DFT-PBEsol predicts that the band of the C-C stretch of CH bonded to two C and Hf (the higher in wavenumber of 2 such; 2 modes per cell) at the reacting site before the step O-Hf(C5H5)(NMe2)2* → O-HfH(C5H5)(NMe2)* + MeN=CH2 (earlier: HfCp(NMe2)3 binds at O-H and loses NMe2 as HNMe2) on α-cristobalite SiO2(101) with 4.9 single silanols per nm² (1.6 nm² cell) (remark: not checked against measurements; rough, from few k-points) has an infrared intensity (per cell, summed over both in-plane directions) of 2.1 km/mol.
rev-vdW-DF2 gives the band of the O-H stretch of OH bonded to two Hf (the highest in wavenumber of 3 such; one mode per cell) on amorphous HfO$_{2}$ surface carrying 6.7 × 10¹⁴ OH/cm² (lateral cell size 1.2 nm²) (remark: not checked against measurements; one small patch, and a learned potential made the glass) an infrared intensity (per cell, field normal to the surface) of 41 km/mol.
DFT-PBEsol gives the band of the rock of CH3 bonded to N (the 3rd highest in wavenumber of 4 such; one mode per cell) at the reacting site after the step N-H* + SiMe2(NMe2)2 → N-SiMe2(NMe2)* + HNMe2 on β-Si3N4(0001) with 6.0 NH2 and 6.0 NH per nm² (1.5 nm² cell) (remark: not checked against measurements; the product may have lower forms; rough, from few k-points) an infrared intensity (per cell, summed over both in-plane directions) of 0.2 km/mol.
HSE06-D3(BJ) predicts that the band of the bend of NH bonded to three Al (the higher in wavenumber of 2 such; 2 modes per cell) at the reacting site before the step N-H* + HfCl4 → N-HfCl3* + HCl on AlN(10-10), with one NH2 on each top Al and one H on each top N (0.9 nm² cell) (remark: not checked against measurements) has an infrared intensity (per cell, field normal to the surface) of 0.1 km/mol.
DFT-PBEsol gives the band of the antisymmetric Si-Cl stretch of Cl bonded to Si (2 modes per cell) at the reacting site after the step SiCl2(g) + Cl* → SiCl3* (at a surface Si atom) on Cl:Si(001)-2×1 (lateral cell size 2.4 nm²) (remark: not checked against measurements; the product may have lower forms) an infrared intensity (per cell, field normal to the surface) of 29 km/mol.
rev-vdW-DF2 predicts that the band of the O-H stretch of OH bonded to two Al (the higher in wavenumber of 2 such; 2 modes per cell) at the reacting site before the step O-H* + O-HfCl3* → (O)2HfCl2* + HCl (earlier: HfCl4 binds at O-H and loses Cl as HCl) on hydroxylated α-Al$_{2}$O$_{3}$(0001) surface with 15.3 bridging OH groups per nm² (lateral cell size 1.4 nm²) (remark: not checked against measurements) has an infrared intensity (per cell, field normal to the surface) of 25 km/mol.